wurtzite aluminum nitride, complex formed by a substitutional beryllium impurity at the aluminum site and a substitutional titanium impurity at the aluminum site, charge 0, atom: Ti with 4 N at 1.88 to 1.97 Å, part of the defect / r2SCAN ΔSCF (remark: such values missed their lab check, which had only other elements) / Ti 2p core-level shift with respect to Ti_Al in the +1 charge state -0.64 eV / initial-state Ti 2p binding-energy shift with respect to the Ti_Al defect with charge +1 -0.63 eV / final-state contribution to the Ti 2p core-level shift relative to Ti on the Al site in charge state +1 -0.01 eV
ordered Hf₀.₅Zr₀.₅O₂ (#7), complex formed by a substitutional magnesium impurity at the hafnium site and a substitutional titanium impurity at the hafnium site, polar orthorhombic phase, Hf and Zr in alternate (001) planes, charge -2, atom: Ti with 7 O at 1.80 to 2.46 Å, part of the defect / PBEsol ΔSCF on r2SCAN geometries (remark: such values missed their lab check, which had only other elements) / Ti 2p core-level shift with respect to Ti_Hf in the 0 charge state -0.49 eV
Ti₃AlC(001)/a-HfO₂/Ti₃AlC(001) stack, Ti atom (bonded to 1 N at 2.01 Å, 1 O at 2.01 Å, 1 C at 2.08 Å and 2 Al at 2.89 to 3.11 Å; bonded to the added N; in the electrode's outer plane) at interstitial N (0.3 Å outside the electrode's outer plane) in a stack / r2SCAN ΔSCF (remark: atoms' shifts narrowly missed their lab check; one small model of the interface; the stack's own moments are left out) / Ti 2p BE shift vs. the same atom without the defect 0.25 eV
rocksalt magnesium oxide, complex formed by a substitutional titanium impurity at the magnesium site and the magnesium vacancy, charge 0, atom: Ti with 6 O at 1.89 to 2.12 Å, part of the defect / HSE06 ΔSCF on r2SCAN geometries (remark: such values missed their lab check, which had only other elements) / Ti 2p core-level shift with respect to Ti_Mg in the +2 charge state -1.01 eV
amorphous SiO2 between TiN(001) electrodes with 1.7 more O per nm², Ti atom (bonded to 6 N at 1.98 to 2.37 Å; bonded to the added N; in the electrode's outer plane) at N on O's site (1.9 Å into the amorphous SiO2 from the electrode's outer plane) in a stack / PBEsol ΔSCF on r2SCAN geometries (remark: atoms' shifts narrowly missed their lab check; one small model of the interface) / Ti 2p BE shift vs. the same atom without the defect 0.13 eV / contribution of initial-state effects to the titanium 2p XPS shift compared with the same atom without the defect 0.02 eV / screening part of the defect-induced Ti 2p core-level shift (same atom, with vs. without the defect) 0.11 eV
TiN(001)/a-HfO₂/TiN(001) stack, Ti atom (bonded to 5 N at 2.03 to 2.12 Å and 1 O at 2.21 Å; bonded to the added O; 4.2 Å into the electrode from the electrode's outer plane) at O on N's site (4.2 Å into the electrode from the electrode's outer plane) in a stack / LAK ΔSCF on r2SCAN geometries (remark: atoms' shifts narrowly missed their lab check; one small model of the interface; the stack has a lower, rebuilt form) / Ti 2p BE shift vs. the same atom without the defect -0.05 eV
m-hafnium oxide, complex formed by a substitutional sulfur impurity at the oxygen site and a substitutional titanium impurity at the hafnium site, charge +2, on the O site with 3 Hf at 2.04 to 2.14 Å, atom: Ti with 6 O at 1.94 to 2.19 Å and 1 S at 2.33 Å, part of the defect / r2SCAN ΔSCF (remark: such values missed their lab check, which had only other elements; less sure, as charge may have moved towards the hole) / Ti 2p core-level shift with respect to Ti_Hf in the 0 charge state -0.15 eV / final-state contribution to the Ti 2p core-level shift relative to Ti on the Hf site in charge state 0 -0.24 eV